C$_{8}$H$_{16}$CuF$_{6}$N$_{4}$O$_{4}$V [P2/c, #13] by r2SCAN+rVV10 => formation energy per atom -0.85 eV atom⁻¹
YAuIn5 [P4/mmm] by r2SCAN => formation energy per atom -0.37 eV atom⁻¹